{"compound": "KLa2NbO6 (potassium lanthanum niobium oxide)", "space_group": "P21/c, No. 14", "method": "r²SCAN", "crystallographic density D_x [g cm⁻³]": 5.42, "energy above the convex hull of competing phases [meV per atom]": 83, "E_coh per atom [eV per atom]": 6.43}
{"compound": "Rb2NiF6 (rubidium nickel fluoride)", "space_group": "P-3m1, No. 164", "method": "r²SCAN", "net magnetic moment μ [μB per atom]": 0.00}
{"compound": "CsVTe3 (cesium vanadium telluride)", "space_group": "P63/mmc, No. 194", "method": "GGA-PBE", "enthalpy of formation [eV per atom]": -0.53}
{"compound": "Ca4PtP2 (calcium platinum phosphide)", "space_group": "R-3m, No. 166", "method": "HSE", "calculated minimum direct band gap [eV]": 1.32, "crystallographic density D_x [g cm⁻³]": 4.04, "energy above the convex hull of competing phases [meV per atom]": 85}
{"compound": "Na11Mn8(PO4)P8", "space_group": "C2, No. 5", "method": "r²SCAN", "enthalpy of formation [eV per atom]": -1.08}
{"compound": "LiZn3BO5", "space_group": "C2221", "method": "r²SCAN", "mean atomic volume [Å³/atom]": 9.9}
{"compound": "Cu(NO3)2", "space_group": "C2/c, No. 15", "method": "constrained RPA (on PBEsol's bands without spin)", "U_cRPA (frontier d bands) [eV]": 3.8, "cRPA U/W ratio of the frontier d bands": 2.97, "energy needed to transfer an electron from one ion to another, normalized by its orbitals' broadening from hopping": 3.13}
{"compound": "ScNiSi", "space_group": "P63mc", "method": "r²SCAN", "enthalpy of formation [eV per atom]": -0.83}